Simulation summary

crystal & space group & system & functional & remark & result \\
\hline
TaSi$_3$Ge$_4$ & P$\bar{4}$3m & Al substituting for Si, 8.33% Al substitution & LDA & doubtful & density of states within about 0.4 eV of the Fermi energy 0.318 states/eV per atom \\
SnTe$_2$ & I4$_1$/amd & neutral Te monovacancy, cell size N$_{atoms}$ = 24 & LDA & - & density of states within about 0.4 eV of the Fermi energy 0.518 states/eV per atom \\
Ge$_5$Si$_2$C & P3m1 & neutral Ge monovacancy (site 3 of 5), cell size N$_{atoms}$ = 32 & rev-vdW-DF2 & - & density of states within about 0.4 eV of the Fermi energy 0.183 states/eV per atom \\
FeCo2Ni & R3m & - & PBEsol & - & density of states within about 0.4 eV of the Fermi energy 1.081 states/eV per atom; spin polarisation near the Fermi level -58.71 %; highest spin moment of any atom 2.482 Bohr magnetons \\